Calculated properties

The initial uptake of SiH3Cl with no inhibitor on Si0.5Ge0.5(100) (2×1) with a single Cl on each atom of every dimer versus amorphous SiO2, 4.1 OH/nm² (gas-phase precursor at a pressure of 10 Pa) was studied in transition-state theory on HSE06-D3(BJ)//r2SCAN+rVV10 (no better than guessing on published processes) (remark: r2SCAN+rVV10 missed its lab check on sticking probabilities; first steps on ideal surfaces, not a film's selectivity; one patch of a glass that a learned potential made; the limits are for a further step that takes 1 s or no time; the slab has a lower form; this approach missed its lab check on selectivity; uptake on Cl-terminated SiGe may be too low), where its lower limit of log10 of the uptake rate on Cl-terminated SiGe over that on SiO2 (400 °C) equals -17.2, its lower limit of log10 of the uptake rate on Cl-terminated SiGe over that on SiO2 (500 °C) equals -16.7, its lower limit of log10 of the uptake rate on Cl-terminated SiGe over that on SiO2 (600 °C) equals -16.4, its upper limit of log10 of the uptake rate on Cl-terminated SiGe over that on SiO2 (400 °C) equals -4.9, its upper limit of log10 of the uptake rate on Cl-terminated SiGe over that on SiO2 (500 °C) equals -4.2 and its upper limit of log10 of the uptake rate on Cl-terminated SiGe over that on SiO2 (600 °C) equals -3.7.